Calculated properties

MACE-MPA-0 (machine-learned potential) predicts that Ge substituting for Al in TaW6Al (P4/mmm) (1 in 4) has a substitution energy of 0.75 eV.
GGA-PBEsol gives a cadmium-on-indium substitution (site 1 of 5) in ordered In2.5Al0.5N2As (No. 156) (1 in 15) a substitution energy of -0.12 eV.